Computed values

Compound & Space group & Theory & Remark & Result \\
\hline
HoNi4Cd & F-43m & r²SCAN & - & unscreened plasma energy of free electrons 3.46 eV; lowest plasmon 8.99 eV; plasmonic quality −ε1/ε2 at 633 nm 0.63; sunlight absorbed by an opaque piece 37 %; daylight through a 10 nm film 29 %; mean interband ε2 from 800 to 2500 nm 52 \\
orthorhombic LaMg$_2$Pt & No. 63 & r²SCAN & - & mean Bader charge (La) 1.23 e; mean Bader charge (Mg) 1.03 e; mean Bader charge (Pt) -3.28 e \\
orthorhombic CsSrCrF$_6$ & No. 74 & r²SCAN+U & - & electron density of states mass 5.9 m_e; effective density of conduction states at 300 K 3.6e+20 per cm³; distance to the next conduction band of its spin 0.84 eV; hole density of states mass 22 m_e; effective density of valence states at 300 K 2.7e+21 per cm³; distance to the next valence band of its spin 0.29 eV \\
hexagonal KAl$_3$Ge$_2$O$_9$ & No. 194 & r²SCAN & - & volume 13 Å³ per atom \\
monoclinic La$_2$AuIn$_2$ & No. 12 & r²SCAN & - & nearest neighbours (Au–In) 2.80 Å; nearest neighbours (La–In) 3.32 Å \\
Na2DyTmSe4 & P2/m & r²SCAN+rVV10 & 4f levels left out & energy above hull 1 meV/atom; density 5.83 g/cm³ \\
tetragonal Y$_5$RuAg$_4$ & No. 123 & r²SCAN & - & plasma frequency 4.19 eV; rms Fermi velocity 4.84 ×10⁵ m/s; resistivity times mean free path 14.7 ×10⁻¹⁶ Ω m²; lowest plasma frequency 4.06 eV; highest plasma frequency 4.25 eV; resistivity times mean free path along best axis 13.7 ×10⁻¹⁶ Ω m² \\
Y7CoS5 & Cmcm & r²SCAN & - & states at the Fermi level per eV per atom of its element (Y 4d) 0.56; states at the Fermi level per eV per atom of its element (Co 3d) 0.37; states at the Fermi level per eV per atom of its element (S 3p) 0.065 \\